## HF-modified Ge(100) (3.1 HF nm⁻² added to the bare p(2×2) buckled-dimer surface), recoil ejection of GeF from the surface, COM kick to GeF along the outward normal, E_recoil = 6.811 eV, 3 Ge-Ge bonds to slab, group's Ge at depth 1.66 Å from topmost atom, A_cell = 1.28 nm², T = 0 K, one run
r2SCAN molecular dynamics results
ΔPE at 14.8 fs: 0.87 eV
ΔPE at 29.8 fs: 2.32 eV
ΔPE at 46.3 fs: 3.27 eV
ΔPE at 67.3 fs: 3.73 eV
ΔPE at 89.8 fs: 3.97 eV
ΔPE at 115.3 fs: 4.39 eV

## β-gallia, gallium-site beryllium adjacent to gallium-site titanium, most stable configuration of each charge state
DD-r2SCAN results
remark: not checked against measurements
relaxation volume ΔV_rel of the +1 charge state, Fermi energy at the valence band edge: -4.9 Å^3
charge-state +1 relaxation volume, Fermi level pinned to the conduction band edge: 2.3 Å^3

## Si₄O₅N₂-on-silicon system with (001) substrate orientation, Si atom (bonded to 2 O at 1.63 Å, 1 N at 1.71 Å and 1 S at 2.10 Å; bonded to the added S; 2.7 Å into the amorphous Si4O5N2 from the interface) at an N dangling bond (backed by two Si) with S in place of the N (charge 0; 4.0 Å into the amorphous Si4O5N2 from the interface) in a stack
r2SCAN ΔSCF on HSE06 geometries results
remark: atoms' shifts narrowly missed their lab check; one small model of the interface; the frozen core made Si's shifts 12% too large in test molecules; includes this model's interface dipole
binding-energy shift of the Si 2p photoemission line from its mean position in the defect-free Si interior: 3.12 eV

## solid Hf(C7H14NO)4 (C7H14NO has SMILES CC(C)N=C([O-])C(C)C), molecular solid, space group: P1̄, formula units per primitive cell: 4, packing: hypothetical, from the Zr analog
rev-vdW-DF2 results
mean Hf–O bond distance: 2.201 Å
mean Hf–N bond distance: 2.276 Å
nearest O–H distance between neighboring molecules: 2.25 Å
nearest C–H distance between neighboring molecules: 2.67 Å
closest intermolecular H···H contact: 2.13 Å

## indium(III) antimonide (F4̄3m), fully relaxed (111)[112̄] shear deformation
DFT-r2SCAN results
remark: on a k-mesh that may miss the band edges
theoretical E_gap (shear strain = 17.5%): 0.09 eV
theoretical E_gap (shear strain = 21%): 0.00 eV
theoretical E_gap (shear strain = 24.5%): 0.00 eV
theoretical E_gap (shear strain = 28%): 0.00 eV
theoretical E_gap (shear strain = 31.5%): 0.00 eV
theoretical E_gap (shear strain = 35%): 0.00 eV

## α-cristobalite SiO₂(101) slab bearing 4.9 single silanols (≡Si-OH) per square nanometer of surface, band of the symmetric C-H stretch of CH2 bonded to two C (one mode per cell) at the reacting site after the step Ru(chd)(CO)3 → Ru(chd)(CO)2* + CO (chd = 1,3-cyclohexadiene), lateral cell size 1.6 nm²
rev-vdW-DF2 results
remark: the product may have lower forms
average bond length for the stretching mode: 1.107 Å

## vanadium metal (Im3̄m), chlorine interstitial migration
RPBE on rescaled r2SCAN geometries results
remark: not checked against measurements; run without spin, though r2SCAN would give the crystal moments
migration barrier for 3D diffusion without ZPE correction: 0.67 eV
ZPE-corrected 3D migration barrier (ZPE from r2SCAN): 0.64 eV

## clean Au(111), ordered monolayer of the thiol C6H5F9S (R-SH → RS* + ½ H2, R = 1H,1H,2H,2H-perfluorohexyl), molecular coverage 3.43 nm⁻², 1 per periodic cell
rev-vdW-DF2 results
remark: without the metal adatoms that real thiolates bind; without the herringbone reconstruction
number of gauche defects in the tails: 0 per cell
mean number of adsorbate–substrate bonds: 2 per molecule
average S–Au bond length (molecule–surface): 2.46 Å